Within DFT-r2SCAN, B6Be4O12Se (I-43m) is found to have a distance to the convex hull of 0.0 meV per atom, a cohesive energy of 6.47 eV/atom and a mass per unit volume of 3.30 g/cm^3.

Co2Li11O8 (Pmm2) was studied in r²SCAN+U, where its 3d-projected electron count per Co site in the occupied bands equals 7.1, its centroid of the occupied Co 3d PDOS (E_VBM = 0) equals -3.75 eV, its 2p-projected electron count per O site in the occupied bands equals 5.4 and its centroid of the occupied O 2p PDOS (E_VBM = 0) equals -2.84 eV.

Within DFT-r2SCAN, Y2GaSi2 (Immm) is found to have an imaginary dielectric function ε_2 (interband only) at 0.5 eV of 32, an imaginary dielectric function ε_2 (interband only) at 0.75 eV of 28, an imaginary dielectric function ε_2 (interband only) at 1 eV of 22, an imaginary dielectric function ε_2 (interband only) at 1.25 eV of 19, an imaginary dielectric function ε_2 (interband only) at 1.5 eV of 22 and an imaginary dielectric function ε_2 (interband only) at 2 eV of 21.

MnNi2Pt8 (C2/m) was studied in DFT-r2SCAN, where its ΔE_f equals -0.22 eV/atom.